Calculated properties

Within B3LYP-D4/C-PCM with 12 explicit outer waters, [Ti(C6H11NO4)(OH)2] dissolved in water (octahedral, singlet, ligand bound by 1 alcohol O, 1 alcohol OH, 1 amine N and 1 carboxyl O, protonated at coordinated alcohol O; ligand, in any protonation state: bicinate) is found to have a mean bond length from Ti to the ligand's alcohol O of 1.853 Å, a mean length of the Ti–O bonds to the ligand's carboxyl donors of 2.006 Å, a mean bond length from Ti to the ligand's alcohol OH of 2.183 Å, a mean titanium–amine nitrogen bond length of 2.305 Å, an average Ti–OH bond length of 1.853 Å and a total number of HBs donated to the outer solvating waters of 3.
Within B3LYP-D4/C-PCM with 12 explicit outer waters, [Ti(C4H4O6)(OH)2(H2O)2] dissolved in water (octahedral, singlet, ligand bound by 1 alcohol O and 1 carboxyl O, protonated at alcohol O and carboxyl O; ligand, in any protonation state: L-tartrate) is found to have a mean bond length from Ti to the ligand's alcohol O of 1.863 Å, a mean length of the Ti–O bonds to the ligand's carboxyl donors of 2.180 Å, an average Ti–OH bond length of 1.819 Å, a ⟨r(Ti–OH2)⟩ of 2.162 Å, a total number of HBs donated to the outer solvating waters of 6 and a no. of H-bonds accepted from outer H₂O of 6.